DFT results

Q: What does r2SCAN meta-GGA give for trigonal Ba2Sr7 (P-31m)?
A: The K_0 is 11 GPa.

Q: What does r2SCAN meta-GGA give for cubic Y6In2ON (Fm-3m)?
A: The K_0 is 89 GPa.